{"compound": "monolayer HfSe2 on a polar monolayer of α-In2Se3-type Ga2Se3", "system": "1×1 on 1×1 cells, the polar layer strained to fit, as the polar layer's dipole switches from away from HfSe2 to toward it", "method": "optB86b-vdW", "remark": "not checked against measurements; rough, as the gap is nearly or fully closed", "change in the electrostatic potential step (vacuum above minus below) [V]": 1.953}